{"compound": "amorphous SiO2 surface bearing 4.1 OH groups per nm²", "system": "reaction O-H* + MoO2Cl2 → O-MoO2Cl* + HCl at a full inhibitor layer of methanesulfonic acid (bound by MeSO3H + OH* → CH3SO3* + H2O; 3.4 per nm²), less one molecule per cell,, 1.45 nm² cell", "method": "ωB97M-V//r2SCAN+rVV10", "remark": "not checked against measurements; one patch of a glass that a learned potential made; the slab has a lower form", "ΔE_TS (vs. separated reactants) [eV]": 0.19, "transition-state energy relative to the adsorbed state [eV]": 0.93, "ΔE, separated reactants → adsorbed products [eV]": 0.09, "ΔE, separated reactants → separated products [eV]": -0.15}